DFT results

HSE06 on r2SCAN geometries gives an In atom (bonded to 6 O; 3.05 Å from the defect) at interstitial H (charge -1; as H on metal; nearest metals Ga at 1.6 Å, Zn at 2.1 Å, In at 3.1 Å, Zn at 3.2 Å and In at 3.3 Å) in amorphous In-Ga-Zn oxide (In:Ga:Zn = 3:1:2) (remark: such values missed their lab check, which had only other elements; a learned potential made the glass; usually not the lowest form at this charge; includes a lasting rearrangement of the glass) a QCC C_Q for In-115 of 283 MHz.
r2SCAN+rVV10 gives the etch step (*O)3SiF + MeOH(g) → (*O)2SiF(OCH3) + *OH (MeOH breaking the Si-O back bond) on α-cristobalite SiO2(101) surface with 4.9 single silanols/nm² (1.63 nm² cell) a μ⊥(products adsorbed) − μ⊥(initial surface) per cell, positive toward the vacuum of 0.31 e Å.
r2SCAN+rVV10 predicts that the reaction HCl(g) → HCl(surface, split or whole) on originally adsorbate-free amorphous HfO2 following an uptake of 15.1 HCl per nm² (1.20 nm² cell) (remark: not checked against measurements; a rebuilt layer, which a real surface needn't reach; one patch of a glass that a learned potential made) has an average ΔE of reaction over the coverage range from zero to the present coverage of -1.02 eV and an average reaction energy from 10.0 per nm² to this coverage of -0.69 eV.
rev-vdW-DF2//r2SCAN+rVV10 predicts that the reaction NH3(g) → N(surface) + 3/2 H2(g) on initially bare RuAl(110), after adsorbing 16.0 N per nm² (1.00 nm² cell) (remark: r2SCAN+rVV10 missed its lab check; a rebuilt layer, which a real surface needn't reach; r2SCAN+rVV10's magnetism here may be an artefact) has an average ΔE of reaction over the coverage range from zero to the present coverage of 0.39 eV.
HISS predicts that nitrogen incorporated in place of oxygen in an amorphous oxide of In, Ga and Zn in the atomic ratio 3:1:1 (at an O site originally bonded to Ga at 1.85 Å, Ga at 1.95 Å, In at 2.16 Å) (remark: a learned potential made the glass; not checked against measurements, and a related check on crystals missed; a single hole may be bound too weakly; one site in one model) has a donor level (+/0) below Ec of 0.48 eV, an acceptor level (0/−) below Ec of -0.01 eV, a donor level (+/0) above Ev of 2.42 eV and an acceptor level (0/−) above Ev of 2.90 eV.
HISS predicts that an ordinary carbon-carbon bond near the boundary between SiO2 and the polar faces of the 4H polytype of SiC (model 4) (1.1 Å into the 4H-SiC from interface 1, the Si face, (0001), of 4H-SiC against SiO2, total charge 0, reaction: C-C + H2 → C-H + H-C) (remark: one path at one site in one model; not checked against measurements) has an IS energy referenced to the separated reactants, neutral site and gas-phase H2 of 0.18 eV, a ΔETS vs. neutral site + H2(g) of 3.91 eV and a final-state energy, EFS, with the bare neutral site and H2 in the gas phase as the energy zero of 0.05 eV.
RPBE gives Al vacancy in Zr4Al3 [P6/mmm] (remark: the same calculation in r2SCAN missed its lab check on diffusion in compounds) a migration barrier in the basal plane of 1.02 eV and an activation enthalpy of diffusion perpendicular to c, ΔHf + ΔHm, at stoichiometry and 300 °C of 2.93 eV.
r2SCAN+rVV10 gives wurtzite GaN doped with Sc (50% of all cation sites), with the dopants filling adjacent c-planes in sequence (stress-free, Ga24Sc24N48 cell, uniform polarization reversal through the layered hexagonal structure) a volume per cation at the transition state of 24.50 Å3, a c/a ratio at the saddle point of 1.299 and a calculated Eg (at the transition state) of 2.07 eV.
a collision-limit estimate on r2SCAN-D4//PBE0-D3(BJ) predicts that the gas-phase reaction ReO3(OtBu) → ReO3 + OtBu (remark: not checked against measurements) has a log10 k∞ (s⁻¹), upper bound, 200 °C of -27.1, a log10 k∞ (s⁻¹), upper bound, 300 °C of -18.9 and a log10 k∞ (s⁻¹), upper bound, 400 °C of -13.2.
transition-state theory on r2SCAN+rVV10 gives the reaction Ta(NtBu)(NMe2)3 → C10H26N4Ta* + H* (by C-H scission; Ta(NtBu)(NMe2)3 = (tert-butylimido)tris(dimethylamido)tantalum) on clean ruthenium (0001) surface (1.01 nm² cell, gas at 10 Pa) (remark: this method missed its lab check on sticking probabilities; crowded by its periodic images; with estimated vibrations) an Arrhenius activation energy for reaction from the adsorbed state (250 °C) of 0.30 eV, a lg(A/s⁻¹) for the forward reaction of the adsorbed reactant, T = 250 °C of 12.7, a log10 k_fwd (k_fwd in s⁻¹, adsorbed reactant) at 250 °C of 9.8, a decadic logarithm of the reverse reaction rate constant, k in s⁻¹, at 250 °C of 2.0 and a log10 of the reactive sticking probability at 250 °C of 0.0.
HSE06 on r2SCAN geometries predicts that a Zn atom (bonded to 4 O; to 5 O without the defect; 3.91 Å from the defect) at an O vacancy (charge 0; the missing O was bonded to 1 In, 1 Ga and 2 Zn; nearest metals Zn at 1.8 Å, Ga at 1.9 Å, In at 2.0 Å, Zn at 2.5 Å and Zn at 3.7 Å) in amorphous InGaZnO4 (cooled at 270 K/ps) (remark: such values missed their lab check; a learned potential made the glass) has a ⁶⁷Zn quadrupole coupling constant (C_Q) of 28.0 MHz.
PBEsol at r2SCAN's lattice predicts that F at an interstitial site neighboring Te on a lattice site in diamond cubic Si [Fd-3m] (charge +1, C3v symmetry) has a F-Si bond distance at the defect in the 64-site cell with one k-point of 1.733 Å.
r2SCAN+rVV10 gives the etch step CCl4(g) → CCl3 (near the surface, with no covalent bond to it) + Cl (on 3 Mo) (CCl4 breaking its C-Cl bond) on monolayer MoS2, with one top S in 16 missing (1.40 nm² cell) (remark: not checked against measurements) a reactant adsorption energy before reaction (negative means binding) of -0.40 eV.
HSE06 predicts that Cl interstitial in an amorphous In-Zn mixed oxide (In:Zn = 1:1 by moles of metal) (at a site where it rests at charge -1 as a chloride ion, with Cl bonded to Zn at 2.51 Å, In at 2.58 Å, Zn at 2.70 Å, In at 2.80 Å, In at 2.89 Å, Fermi level at the conduction band minimum, against ½Cl2) (remark: a learned potential made the glass; not checked against measurements; one site in one model) has an E_form, charge state -1 of -0.58 eV.
scalar-relativistic r2SCAN gives an isolated neutral Sc–Nb atom pair (lowest electronic state found, head-on collision, by centre-of-mass energy) (remark: not checked against measurements) a distance of closest approach at 1 eV of 1.709 Å, a distance of closest approach at 3 eV of 1.625 Å, a distance of closest approach at 10 eV of 1.475 Å, a distance of closest approach at 30 eV of 1.284 Å, a distance of closest approach at 100 eV of 1.033 Å and a distance of closest approach at 300 eV of 0.806 Å.
rev-vdW-DF2 predicts that interstitial O in the subsurface of Al/Sc-terminated Al3Sc(111) (the most weakly bound atom of an adsorbed layer of 10.3 O atoms/nm² (9 per cell), with the others left on the surface, most stable site up to 2.15 Å deep) (remark: the layer reconstructs the surface, and other reconstructions may be lower) has a largest O-induced displacement of a host atom (all O atoms in the cell combined) of 1.12 Å and a total host strain energy E_strain from all O atoms in the cell of 2.15 eV.